r²SCAN+rVV10 gives a-S₅Sb₄₀Se₅₅ (remark: a learned potential made the glass) an ε_∞ of 10.5 and a total static dielectric constant of 34.7.

r²SCAN+rVV10 predicts that amorphous Si73Ba21Y6 oxynitride with 60% N (remark: a learned potential made the glass) has an ε_∞ of 3.54 and a total static dielectric constant of 10.1.

r²SCAN+rVV10 gives a-Al₀.₆₃Zr₀.₂₇Hf₀.₁O₁.₆₈₅ (remark: a learned potential made the glass) an ε_∞ of 3.61 and a total static dielectric constant of 13.9.

r²SCAN+rVV10 predicts that a-Ge₃₇Se₄₅Si₁₈ (remark: a learned potential made the glass) has an ε_∞ of 10.1 and a total static dielectric constant of 14.6.

r²SCAN+rVV10 predicts that amorphous Si50K30P20 oxide (remark: a learned potential made the glass) has an ε_∞ of 2.19 and a total static dielectric constant of 5.66.

r²SCAN+rVV10 predicts that melt-quenched amorphous Ga-Ge-O (cation ratio Ga:Ge = 75:25) (remark: a learned potential made the glass) has an ε_∞ of 3.42 and a total static dielectric constant of 10.9.

r²SCAN+rVV10 predicts that a-Hf₀.₃₁Si₀.₂₅Al₀.₂₂Y₀.₂₂O₁.₇₈ (remark: a learned potential made the glass) has an ε_∞ of 3.43 and a total static dielectric constant of 12.9.

r²SCAN+rVV10 predicts that a-Ge₃₅Se₁₅Sn₁₅Te₃₅ (remark: a learned potential made the glass) has an ε_∞ of 19.1 and a total static dielectric constant of 37.1.

r²SCAN+rVV10 gives amorphous Nb67La33 oxide (remark: a learned potential made the glass) an ε_∞ of 4.40 and a total static dielectric constant of 24.0.

r²SCAN+rVV10 predicts that amorphous Si70Na30 oxide (remark: a learned potential made the glass) has an ε_∞ of 2.20 and a total static dielectric constant of 5.58.

r²SCAN+rVV10 predicts that a-La₀.₆₄Hf₀.₃Zr₀.₀₆O₁.₆₈ (remark: a learned potential made the glass) has an ε_∞ of 4.30 and a total static dielectric constant of 25.7.

r²SCAN+rVV10 gives a-In₀.₆Zn₀.₂₇Ga₀.₁₃O₁.₃₆₅ (remark: a learned potential made the glass) an ε_∞ of 4.38 and a total static dielectric constant of 15.4.

r²SCAN+rVV10 gives amorphous Si84Sr16 oxynitride with 73% N (remark: a learned potential made the glass) an ε_∞ of 3.53 and a total static dielectric constant of 8.50.

r²SCAN+rVV10 predicts that a-Mg₀.₃₆Al₀.₃₃Si₀.₃₁O₁.₄₇₅ (remark: a learned potential made the glass) has an ε_∞ of 2.65 and a total static dielectric constant of 7.73.

r²SCAN+rVV10 predicts that amorphous Zr41Hf37La22 oxide (remark: a learned potential made the glass) has an ε_∞ of 4.39 and a total static dielectric constant of 21.8.

r²SCAN+rVV10 gives a-Zn₀.₆₄In₀.₃₆O₁.₁₈ (remark: a learned potential made the glass) an ε_∞ of 4.54 and a total static dielectric constant of 14.8.